Q: What does rev-vdW-DF2 give for Pd1 Pt1 Ta8 (P$\bar{1}$, triclinic) (remark: doubtful: it includes the strain energy of another functional's geometry)?
A: The alloy formation enthalpy from the I4/m parent compounds Ta$_{4}$Pt and Ta$_{4}$Pd is -1.545 meV per atom.